r²SCAN+rVV10 gives zb-AlN:Ga,La with Ga on 16.7% and La on 16.7% of cation sites (0 GPa, Al<sub>32</sub>Ga<sub>8</sub>La<sub>8</sub>N<sub>48</sub> quasirandom supercell, single configuration) a cell volume normalized per cation site of 23.93 Å³. PBEsol ΔSCF on r²SCAN geometries predicts that an O atom (bonded to 4 Hf at 2.09 to 2.49 Å; 3.9 Å from the defect's centre; 4.2 Å into the amorphous HfO2 from the electrode's outer plane) at interstitial O (1.2 Å outside the electrode's outer plane) in a stack of Ti<sub>3</sub>AlC(001)/amorphous HfO<sub>2</sub>/Ti<sub>3</sub>AlC(001) (remark: atoms' shifts narrowly missed their lab check; one small model of the interface; includes a wider rearrangement of the stack; the stack's own moments are left out; the oxide's binding energies are probably too high) has an O 1s BE (vs. E<sub>F</sub>, calibrated to one measured line) of 531.59 eV. PBEsol (partly with r²SCAN force constants) + T-matrix and Boltzmann transport predicts that an interstitial Co atom in 3C-silicon carbide (defects of charge -1 at 1×10²⁰ cm⁻³, 300 K, single-mode relaxation time approximation, no scattering by free electrons or holes) (remark: the same calculation in r2SCAN missed its lab check on dopants that give free carriers; the defect's scattering is probably a little low; may not be converged in the phonon mesh) has a vibrational frequency below which modes carry 50% of the phonon heat flux of 2.7 THz and a MFP at the 50% point of the phonon thermal conductivity accumulation function of 870 nm. LAK on r²SCAN geometries predicts that an O atom (bonded to 1 In, 1 Ga and 1 Zn; 2.68 Å from the defect) at interstitial H (charge +1; as a hydroxyl; nearest metals Ga at 2.5 Å, Ga at 2.5 Å, In at 2.8 Å, In at 2.8 Å and Ga at 3.2 Å) in InGaZnO<sub>4</sub> in the amorphous phase (remark: such values missed their lab check; a learned potential made the glass; includes a lasting rearrangement of the glass; the sign means little, as η is near 1) has a ¹⁷O quadrupolar coupling constant C_Q of -4.70 MHz. binary-encounter-Bethe (BEB) theory on G0W0 levels//ωB97X-D3(BJ) predicts that gaseous GaMe2(OSiMe3) (name: dimethyl(trimethylsiloxo)gallium) (remark: this method missed its lab check) has a maximum total electron-impact ionization cross section of 24.3 Å². transition-state theory on HSE06-D3(BJ)//r²SCAN+rVV10 with a CCSD(T) cluster correction gives the reaction C3H7* → H* + C3H6(g) (β-hydride elimination; the group's β H atom goes to the Ge atom that bore the alkyl) at the two atoms of one dimer (Ge-C3H7 and Ge-H) on H-terminated Ge(001)-(2×1) except at the reaction site (in-plane supercell area 2.56 nm²) (remark: not checked against measurements) a log10 of the rate coefficient for crossing the barrier, in s⁻¹, at 300 °C of -17.0, a log10 of the rate coefficient for crossing the barrier, in s⁻¹, at 400 °C of -12.4 and a log10 of the rate coefficient for crossing the barrier, in s⁻¹, at 500 °C of -9.0. r²SCAN+rVV10 predicts that the band of the rock of GeH3 bonded to Si (mixed with the motion of the slab's own bonds; 2 modes per cell) at the reacting site after the step GeH4(g) → GeH3* + H* (at two neighbouring top atoms (bare Si and bare Si)) on otherwise hydrogen-terminated Si(111) surface (1.2 nm² per periodic cell) (remark: not checked against measurements; the product may have lower forms; less sure, as it couples to atoms that were held) has an absolute IR intensity A per cell (E-field perpendicular to the surface) of 0.0 km/mol. DFT (r2SCAN) predicts that a Ga atom (with a share of the trapped electrons; neighbours O at 1.87, 1.87 and 1.88 Å; nearest metal In at 2.66 Å; 1.64 Å from the defect) at an O vacancy (charge 0; the missing O was bonded to 2 In and 2 Ga; nearest metals Ga at 1.6 Å, In at 1.8 Å, In at 2.5 Å, Ga at 2.8 Å and Zn at 2.9 Å) in amorphous InGaZnO_x (In/Ga/Zn molar ratio 2/3/1) (remark: not checked against measurements; a learned potential made the glass; with the core hole its sign may differ) has a Ga 1s XPS binding energy shift (initial-state approximation) referenced to the mean of all Ga sites in the defect-free film of 0.34 eV and an initial-state gallium 1s core-electron binding energy minus that of the same atom without the defect of 0.53 eV. B3LYP-D4/C-PCM predicts that the first transition state in the aqueous cleavage of the Si-O bond of Si(OH)3-OAl(OH)2(H2O) (a cluster model of a silicate of Al) by HF2⁻ (3 further explicit waters, etchant at 1 mol/L, associative path; at this point: Si-F forms) has a Si(central)–O(leaving) bond length of 1.614 Å, a modulus of the imaginary frequency ω<sub>i</sub> of 107 cm-1, a length of the forming Si–F bond of 2.022 Å and an attack angle relative to the bond to the leaving group of 88 deg. r²SCAN-D4/SMD//B3LYP-D4 gives H<sub>3</sub>PO<sub>4</sub>-assisted hydrolysis of the Si–O bond in Si(OH)<sub>3</sub>-OAl(OH)<sub>2</sub>(H<sub>2</sub>O) (aluminum silicate cluster model) in aqueous solution (associative pathway, 3 additional explicit waters, etchant concentration 1 mol/L) (remark: this method missed its lab check; the metal has fewer neighbors than in many solids, so may react far more easily than its film; the metal may hold too few waters; forms with a further bridge, which can be much lower, were left out) a log10 of the Eyring rate constant per bond (s⁻¹) at 25 °C and 1 M etchant of -0.9. ωB97X-D3(BJ) predicts that the transition state of the gas-phase reaction Ru(acac)2(CO) + SiH3OH → RuH(OSiH3)(acac)2(CO) (singlet path; second reactant: a molecular model of a lone silanol, in its smallest model; surface modeled: silica; acac: acetylacetonate) has a modulus of the imaginary frequency ω‡ of 260 cm-1, a d(C–H) of the additional bond between the reactants of 1.39 Å, a C-H Mayer bond order (extra bond between the reactants) of 0.36 and a Hirshfeld charge of the first reactant fragment of 0.41 e. rev-vdW-DF2 gives HCOO adsorbed on Mo(321) already carrying 5.4 I adatoms per square nanometre (slab cell with a surface area of 1.11 nm²) (remark: this method missed its lab check on clean surfaces; the layer rearranges into a higher form than its reference, and a lower one may exist) a formation energy relative to H<sub>2</sub>O(g), CH<sub>4</sub>(g) and H<sub>2</sub>(g) of 0.75 eV and an adsorption energy difference from the bare surface (positive if weaker) of 1.18 eV. RPBE//r²SCAN+rVV10 gives a neutral Sb atom on As's site in bare GaAs(110) with an in-plane strain of −3.0% (in-plane supercell area 1.27 nm²) (remark: r2SCAN+rVV10 missed its lab check) an energy change on moving the atom from the sixth layer to the top layer of -0.50 eV, a 6th-to-2nd-layer segregation energy, negative when segregation is favoured of -0.10 eV, an E(layer 3) − E(layer 6) of -0.12 eV and an E<sub>seg</sub>, 6th → 4th layer (negative if favorable) of -0.01 eV. hybrid DFT (HSE06) predicts that a Si atom (bonded to 3 O at 1.60 to 1.64 Å and 1 N at 1.85 Å; bonded to the added N; 1.3 Å into the amorphous SiO2 from the interface) at an O vacancy with added N (charge +3; 0.6 Å into the amorphous SiO2 from the interface) in a stack of m-HfO<sub>2</sub>(001)/a-SiO<sub>2</sub> heterostructure (remark: one small model of the interface; includes a wider rearrangement of the stack; atoms move off their sites; the atoms were relaxed in a higher electronic state) has an IAO-derived net atomic charge q(Si) in the ground state of 1.72 e. DFT (r2SCAN) gives one He atom captured by the Zr monovacancy in zirconium nitride in Fm-3m (He adjacent to 6 N) (remark: not checked against measurements) an E<sub>b</sub> of interstitial He to the vacancy (no ZPE, E<sub>b</sub> > 0 for attraction) of 3.34 eV and an interstitial He–vacancy binding energy including zero-point energy (positive = attractive) of 3.39 eV. G0W0@ωB97X-D3(BJ)//ωB97X-D3(BJ) gives gaseous InH3(PMe3) (name: trihydrido(trimethylphosphine)indium) (remark: not checked against measurements) an ionisation energy of occupied level 8, counted from the highest, degenerate levels grouped of 16.1 eV, an ionisation energy of occupied level 9, counted from the highest, degenerate levels grouped of 18.6 eV, an ionisation energy of occupied level 10, counted from the highest, degenerate levels grouped of 22.9 eV, an ionisation energy of occupied level 11, counted from the highest, degenerate levels grouped of 23.3 eV and an ionisation energy of occupied level 12, counted from the highest, degenerate levels grouped of 25.1 eV.